DFT results

1. Ga3Al2Sb5 (R3m): PBE+D4 (remark: doubtful: it includes the strain energy of another functional's geometry) formation energy -0.10 eV per atom
2. monoclinic Fe4B3 (C2/c): r2SCAN meta-GGA density of states within about 0.4 eV of the Fermi level 0.467 states/eV per atom, spin polarisation near the Fermi level -27.35 %, largest spin moment on one atom 2.167 μB
3. orthorhombic AgBi3 (Cmmm): r2SCAN meta-GGA density 10.67 g/cm³, mean distance to the nearest neighbour 3.312 Å, lattice constant a 6.624 Å, lattice constant b 8.480 Å, lattice constant c 4.073 Å, mean distance from the Bi site to its 12 nearest neighbours 3.480 Å
4. AlZn (Pmma): DFT (PBE) lowest optical phonon at the zone centre (negative if imaginary) 62.78 cm⁻¹